Simulation summary

Q: What does PW91 give for AgPt [P4/mmm, #123] (1 + 1 superlattice) (remark: doubtful)?
A: The D(E) averaged from about 0.4 eV below to about 0.4 eV above EF is 0.696 states/eV per atom.